1. GaN, substitutional lead on the gallium site, M_tot = 0 μ_B at q = +1, M_tot = 1 μ_B at q = 0: HSE06 hybrid DFT (remark: such values missed their lab check) reorganisation energy λ for q = +1, starting at the q = 0 equilibrium geometry 0.72 eV, Huang–Rhys factor in charge state +1, starting from the geometry of charge state 0 10, effective phonon energy ħΩ in charge state +1, along the +1/0 configuration coordinate 66 meV, effective phonon energy ħΩ in charge state 0, along the +1/0 configuration coordinate 57 meV, emission linewidth at 0 K for hole capture by the 0 charge state 0.52 eV